{"formula": "LaNiGe", "sg": "P63/mmc", "case": "(11-20) surface, 4.1 Å film", "xc": "r²SCAN+rVV10", "mean density of states in a window of roughly ±0.2 eV centred on E_F [states/eV per atom]": 1.414}
{"formula": "NpAsSe", "sg": "P4/nmm", "case": "neutral As vacancy, 24-atom cell", "xc": "DFT (PBEsol)", "remark": "doubtful", "total spin moment per cell [μ_B]": 29.77}
{"formula": "La4Cu3S4O4", "sg": "Fmm2", "xc": "HISS", "mean density of states in a window of roughly ±0.4 eV centred on E_F [states/eV per atom]": 0.322}
{"formula": "C₇Nb₂Ta₄Ti", "sg": "Cm", "case": "neutral Nb-site vacancy (site 1 of 2), 42-atom cell, from the pure elements", "xc": "DFT (PBEsol)", "remark": "doubtful", "E_f [eV]": 4.40}